Relaxed structures from a DFT study of interstitial N at the 1/2⟨110⟩ 60° dislocation in Au (Fm-3m)

They can include metastable forms and reference structures, such as a clean host or a free molecule. Learned potentials proposed many of the starting structures, and made any amorphous part.

The defect in the perfect supercell (Au243N), relaxed in PBEsol with the first 33 atoms held:
244
Lattice="22.5026 0 1.4436 12.5015 21.2157 1.4436 0 0 8.6613" pbc="T T T"
Au 5.834 4.715 1.444
Au 12.502 7.072 1.444
Au 6.667 2.357 2.887
Au 3.334 4.715 2.887
Au 8.334 4.715 2.887
Au 25.003 7.072 2.887
Au 16.669 9.429 2.887
Au 21.669 9.429 2.887
Au 18.336 11.787 2.887
Au 5.834 4.715 4.331
Au 12.502 7.072 4.331
Au 22.503 7.072 4.331
Au 19.169 9.429 4.331
Au 6.667 2.357 5.774
Au 3.334 4.715 5.774
Au 8.334 4.715 5.774
Au 25.003 7.072 5.774
Au 16.669 9.429 5.774
Au 21.669 9.429 5.774
Au 18.336 11.787 5.774
Au 5.834 4.715 7.218
Au 12.502 7.072 7.218
Au 22.503 7.072 7.218
Au 19.169 9.429 7.218
Au 6.667 2.357 8.661
Au 3.334 4.715 8.661
Au 8.334 4.715 8.661
Au 25.003 7.072 8.661
Au 16.669 9.429 8.661
Au 21.669 9.429 8.661
Au 18.336 11.787 8.661
Au 22.503 7.072 10.105
Au 19.169 9.429 10.105
Au 22.505 0.012 1.45
Au 17.479 0.051 1.443
Au 4.167 2.36 1.446
Au 14.149 2.372 1.45
Au 19.164 2.382 1.449
Au 7.501 7.068 1.447
Au 17.502 7.079 1.447
Au 14.169 9.43 1.447
Au 10.838 11.776 1.45
Au 15.837 11.783 1.448
Au 12.507 14.138 1.446
Au 14.168 16.5 1.446
Au 2.494 0.004 1.451
Au 7.482 -0.002 1.452
Au 12.471 0.007 1.45
Au 9.159 2.358 1.45
Au 10.831 4.717 1.45
Au 15.828 4.728 1.453
Au 9.169 9.421 1.455
Au 4.987 0.002 2.896
Au 9.979 -0.001 2.897
Au 14.961 0.038 2.883
Au 20.018 0.046 2.894
Au 1.668 2.36 2.892
Au 11.656 2.359 2.894
Au 16.657 2.373 2.901
Au 21.673 2.373 2.894
Au 13.329 4.722 2.892
Au 18.332 4.726 2.893
Au 23.338 4.719 2.89
Au 4.999 7.067 2.889
Au 10.001 7.069 2.892
Au 15 7.079 2.89
Au 20.003 7.076 2.889
Au 6.667 9.42 2.897
Au 11.669 9.424 2.893
Au 26.667 9.421 2.894
Au 8.332 11.775 2.906
Au 13.335 11.786 2.893
Au 23.324 11.782 2.895
Au 28.33 11.764 2.897
Au 10.013 14.105 2.88
Au 14.998 14.143 2.895
Au 19.988 14.143 2.9
Au 24.974 14.136 2.901
Au 30 14.095 2.888
Au 11.7 16.493 2.877
Au 16.66 16.501 2.898
Au 21.643 16.499 2.907
Au 26.609 16.495 2.897
Au 31.648 16.506 2.905
Au 13.328 18.861 2.902
Au 18.314 18.858 2.898
Au 23.298 18.859 2.898
Au 28.322 18.857 2.918
Au 33.364 18.869 2.882
Au 30.896 18.965 4.245
Au 2.494 0.004 4.34
Au 7.484 -0.001 4.337
Au 12.472 0.007 4.345
Au 17.481 0.01 4.343
Au 22.501 0.003 4.34
Au 4.168 2.359 4.333
Au 9.16 2.357 4.335
Au 14.151 2.374 4.34
Au 19.158 2.371 4.339
Au 10.832 4.714 4.337
Au 15.83 4.728 4.337
Au 20.833 4.721 4.336
Au 7.501 7.068 4.335
Au 17.502 7.077 4.332
Au 9.168 9.42 4.339
Au 14.168 9.433 4.333
Au 24.166 9.425 4.335
Au 10.838 11.772 4.342
Au 15.836 11.786 4.334
Au 20.829 11.786 4.335
Au 25.82 11.771 4.343
Au 12.503 14.138 4.34
Au 17.493 14.143 4.34
Au 22.483 14.141 4.345
Au 27.459 14.1 4.343
Au 29.084 16.39 4.254
Au 14.172 16.501 4.34
Au 19.149 16.501 4.345
Au 15.823 18.86 4.341
Au 20.808 18.858 4.344
Au 25.766 18.864 4.333
Au 24.137 16.497 4.356
Au 4.989 0.003 5.781
Au 9.978 -0.001 5.786
Au 14.963 0.041 5.808
Au 20.019 0.046 5.791
Au 1.669 2.363 5.781
Au 11.656 2.36 5.784
Au 16.655 2.373 5.779
Au 21.673 2.374 5.782
Au 13.33 4.721 5.78
Au 18.331 4.726 5.779
Au 23.337 4.719 5.775
Au 5 7.068 5.777
Au 10.002 7.069 5.779
Au 15.002 7.079 5.777
Au 20.004 7.077 5.776
Au 6.666 9.421 5.782
Au 11.67 9.424 5.78
Au 26.669 9.424 5.781
Au 8.331 11.775 5.784
Au 13.335 11.787 5.783
Au 23.325 11.786 5.784
Au 28.333 11.776 5.789
Au 10.014 14.108 5.807
Au 14.997 14.144 5.784
Au 19.99 14.144 5.784
Au 24.978 14.143 5.793
Au 29.995 14.139 5.792
Au 31.802 16.405 5.78
Au 11.7 16.497 5.803
Au 16.657 16.501 5.787
Au 21.643 16.5 5.791
Au 26.643 16.501 5.796
N 29.991 17.683 5.791
Au 13.329 18.864 5.78
Au 18.316 18.859 5.786
Au 23.294 18.859 5.793
Au 33.325 18.861 5.786
Au 28.167 18.953 5.799
Au 2.499 0.004 7.227
Au 7.482 0 7.224
Au 12.468 0.008 7.239
Au 22.506 0.01 7.231
Au 17.477 0.056 7.248
Au 4.169 2.36 7.221
Au 9.159 2.36 7.221
Au 14.151 2.371 7.232
Au 19.162 2.383 7.23
Au 10.831 4.717 7.222
Au 15.829 4.726 7.221
Au 20.835 4.724 7.222
Au 7.501 7.067 7.221
Au 17.501 7.077 7.22
Au 9.17 9.421 7.224
Au 14.169 9.43 7.219
Au 24.166 9.425 7.22
Au 10.839 11.775 7.232
Au 15.838 11.785 7.219
Au 20.83 11.785 7.223
Au 25.819 11.771 7.231
Au 12.505 14.138 7.236
Au 17.495 14.143 7.225
Au 22.483 14.142 7.233
Au 27.461 14.1 7.241
Au 14.168 16.501 7.235
Au 19.151 16.502 7.233
Au 24.139 16.5 7.234
Au 15.823 18.861 7.226
Au 20.806 18.858 7.233
Au 29.071 16.401 7.335
Au 25.766 18.868 7.258
Au 30.882 18.977 7.329
Au 4.99 0.001 8.67
Au 9.972 0.004 8.673
Au 19.999 0.022 8.673
Au 1.668 2.364 8.665
Au 11.65 2.364 8.67
Au 16.648 2.389 8.673
Au 21.668 2.368 8.667
Au 13.328 4.721 8.666
Au 18.331 4.733 8.668
Au 23.336 4.717 8.663
Au 5 7.066 8.664
Au 10.002 7.07 8.666
Au 15 7.077 8.664
Au 20.003 7.078 8.663
Au 6.667 9.414 8.669
Au 11.671 9.425 8.668
Au 26.666 9.42 8.669
Au 8.339 11.761 8.674
Au 13.341 11.782 8.668
Au 23.325 11.782 8.672
Au 28.328 11.765 8.679
Au 15.004 14.139 8.669
Au 19.988 14.145 8.671
Au 24.974 14.134 8.683
Au 29.999 14.099 8.691
Au 9.996 14.153 8.674
Au 11.647 16.5 8.67
Au 16.661 16.501 8.673
Au 21.645 16.501 8.677
Au 26.606 16.493 8.7
Au 31.646 16.508 8.661
Au 13.341 18.859 8.671
Au 18.313 18.86 8.672
Au 23.298 18.86 8.687
Au 28.32 18.858 8.675
Au 33.36 18.868 8.684
Au 20.835 4.725 10.109
Au 24.167 9.427 10.109
Au 20.828 11.785 10.109
Au 25.826 11.778 10.119
Au 17.495 14.142 10.114
Au 22.478 14.142 10.119
Au 27.48 14.125 10.123
Au 19.152 16.5 10.12
Au 24.126 16.502 10.126
Au 29.141 16.487 10.125
Au 15.821 18.86 10.117
Au 20.805 18.857 10.119
Au 25.819 18.863 10.127
Au 30.829 18.879 10.118
Au 27.479 21.21 10.12
